{"compound": "AuC2SiV4", "space_group": "P-6m2", "method": "PET-MAD-S 1.6 (machine-learned potential)", "VRH shear modulus G [GPa]": 99.31, "isotropic Young's modulus in the Voigt–Reuss–Hill (VRH) scheme [GPa]": 254.2, "c11 [GPa]": 308.0, "c12 [GPa]": 115.1, "c13 [GPa]": 141.3, "c33 [GPa]": 322.2}